Task: estimate the harmonic transition-state theory on RPBE//rev-vdW-DF2 result for the reaction CH3CH* + O* → CH3C* + OH* on Ru(10-15).
Answer: 200 °C forward rate constant per site at unit coverages, log10(k/s⁻¹) -3.2, 300 °C forward rate constant per site at unit coverages, log10(k/s⁻¹) -0.4, 400 °C forward rate constant per site at unit coverages, log10(k/s⁻¹) 1.6 and log10 of the reverse reaction rate per site in s⁻¹ at unit coverages and 300 °C -0.5

Q: What does harmonic transition-state theory on r2SCAN+rVV10//rev-vdW-DF2 give for MoO₂Cl₂* → MoO₂Cl* + Cl* on Mo(110) precovered with 7.1 NH/nm² (1.12 nm² surface supercell) (remark: the same calculation in rev-vdW-DF2 missed its lab check on clean surfaces' barriers; the layer rearranges into a higher form than its reference, and a lower one may exist; an adsorbed state may be short-lived; it may split as it lands; the layer has a lower arrangement that the search missed; the search may have missed a lower arrangement of the layer; may be too fast, as any rise to the separated fragments isn't counted)?
A: The log10 of the rate constant of the forward reaction in s⁻¹ at 200 °C is 10.1, the log10 of the rate constant of the forward reaction in s⁻¹ at 300 °C is 10.6 and the log10 of the rate constant of the forward reaction in s⁻¹ at 400 °C is 11.0.

Q: What does harmonic transition-state theory on r2SCAN+rVV10//rev-vdW-DF2 give for the bond scission of adsorbed CNC(CH₃)(O)NC that gives CNC(CH₃)NC* and O* on rhodium (111) (remark: the same calculation in rev-vdW-DF2 missed its lab check on barriers; the slab's lower magnetic state isn't used)?
A: The log10 of the rate constant of the forward reaction in s⁻¹ at 200 °C is 11.6, the log10 of the rate constant of the forward reaction in s⁻¹ at 300 °C is 11.9, the log10 of the rate constant of the forward reaction in s⁻¹ at 400 °C is 12.1 and the log10 of the reverse reaction rate per site in s⁻¹ at unit coverages and 300 °C is -1.5.

Q: What does harmonic transition-state theory on rev-vdW-DF2 give for the reaction Ir(MeCp)(chd)* + O* → Ir(cyclo[C(CH2)CHCHCHCH])(chd)* + OH* on Ir(211) (chd: 1,3-cyclohexadiene) (remark: this method missed its lab check on barriers)?
A: The 200 °C forward rate constant per site at unit coverages, log10(k/s⁻¹) is -9.9, the 300 °C forward rate constant per site at unit coverages, log10(k/s⁻¹) is -6.0 and the 400 °C forward rate constant per site at unit coverages, log10(k/s⁻¹) is -3.2.